(11-20)-oriented SrMgCuSb<sub>2</sub> surface (P3m1, #156), 8.9 Å film by PBE+D3 → work function 3.42 eV
Ga2Ta3 (P4/mbm), (100) surface, 3.4 Å film by optB88-vdW → work function 4.30 eV
(110)-oriented B1 niobium carbide surface, 14.3 Å film by DFT-LDA → work function 4.22 eV [experiment: NbC (Fm-3m): work function 3.8 eV]
(110)-oriented RuPdZnPb surface (P4mm, #99), 11.4 Å film by r2SCAN+SOC → work function 4.42 eV